With r²SCAN with spin-orbit coupling, we obtain for vacancy-ordered double perovskite rubidium hexabromostannate in Fm$\bar{3}$m a r²SCAN linear spin-splitting constant α$_{CBM}$ of 0.00 eV Å, a Rashba character of the spin texture around the conduction band minimum in r²SCAN of 0.00 % and a ΔE$_{valley}$ (VBM, r2SCAN) of 0.000 meV.
Calculations on rock-salt strontium telluride with r²SCAN with spin-orbit coupling yield a r²SCAN linear spin-splitting constant α$_{CBM}$ of 0.00 eV Å, a Rashba character of the spin texture around the conduction band minimum in r²SCAN of 0.00 % and a ΔE$_{valley}$ (VBM, r2SCAN) of 0.000 meV.